Calculated properties

At the r2SCAN level, chalcopyrite CuAlS₂ shows a computed Kane parameter Ep for the transition across the lowest direct bandgap of 1.27 eV. At the r2SCAN level, chalcopyrite CdSiP₂ shows a computed Kane parameter Ep for the transition across the lowest direct bandgap of 0.00 eV. At the r2SCAN level, sulvanite Cu₃TaS₄ shows a computed Kane parameter Ep for the transition across the lowest direct bandgap of 0.00 eV. According to r2SCAN+rVV10, cadmium aluminum oxide (CdAl₁₂O₁₉) [P6₃/mmc] (gap: HSE06, wavelength: 589, thickness: 500) has a computed Kane parameter Ep for the transition across the lowest direct bandgap of 0.00 eV.